DFT results

Within r2SCAN, an O vacancy close to the o-Hf0.5Zr0.5O2(100)/a-Al2O3 heterointerface (5.9 Å into the orthorhombic Hf0.5Zr0.5O2 from interface 1, total charge 0, reaction: among the atoms of the O vacancy + H2, a step that breaks Zr-H and Hf-H and forms Hf-H) (remark: one path at one site in one model; a more direct path may be much lower; a doubtful saddle; no saddle lies above both ends; not checked against measurements) is found to have an energy of the transition state with respect to the neutral site plus free H2 of -0.34 eV.
ordinary Al–O bond in the vicinity of the interface of amorphous Al2O3 on amorphous SiO2 (0.1 Å into the amorphous Al2O3 from interface 2, total charge 0, reaction: Al-O + H2 → Al-H + H-O) was studied in r2SCAN (remark: one path at one site in one model; the bonds that change differ from those named; more than one step, with one saddle converged; not checked against measurements), where its energy of the transition state with respect to the neutral site plus free H2 equals 2.48 eV.